DFT results

With DD-PBE0 on HSE06 geometries, we obtain for Rh on Mg's site in MgO (Fm-3m) (charge -1, spin 1, about Oh symmetry, nucleus: Rh with 6 O at 2.28 Å, part of the defect and with the most spin) (remark: transition-metal guests' couplings missed their lab check; the orbital term is left out, and may be large) an isotropic ¹⁰³Rh hyperfine coupling a of 79.3 MHz and an axial ¹⁰³Rh hyperfine coupling b (A∥ = a + 2b) of 0.00 MHz.